DFT results

Q: What does Ziman's formula (on r2SCAN's electron-phonon coupling, with PBEsol's spin-orbit correction) give for Sc5As3Te2 [R-3m, #166] (spin-orbit: if heavy)?
A: The rise of the phonon-limited resistivity with temperature at 300 K in r2SCAN, with any correction for spin-orbit coupling is 0.379 % per K.

Task: estimate the r2SCAN result for a (010) slab of Sc4NiB6 [Cmmm, #65] (nonmagnetic calculation).
Answer: surface energy 1.79 J/m2

Q: What does B3LYP give for rutile GeO2 [P4_2/mnm, #136]?
A: The formation energy is -1.64 eV/atom.
In experiments on GeO2 (P42/mnm), the formation enthalpy is -580 kJ/mol (tetragonal, 298 K).

Q: What does r2SCAN+rVV10 give for Zn2HfSe4 [I-4]?
A: The formation energy is -0.94 eV/atom.

Task: estimate the HSE06 result for SnGeSiO6 [P312, #149].
Answer: computed band gap 4.21 eV

Task: estimate the r2SCAN+U with independent particles and HSE06's gap, at long wavelengths result for Mo2O5 [C2/c, #15] (gap: HSE06, wavelength: 193, thickness: 500).
Answer: long-wave refractive index by independent particles 3.00 and long-wave birefringence by independent particles 0.465

Q: What does r2SCAN give for Sm-type Li?
A: The density is 0.55 g/cm³, the energy above competing phases is -2 meV/atom and the states at Fermi level is 0.46 per eV per atom.
As measured, Li (Im-3m) has a density of 0.542 g/cm³ (300 K).

Q: What does DD-r2SCANH give for antifluorite Na2O?
A: The excess of the least direct gap over the band gap by DD-r2SCANH is 0.00 eV.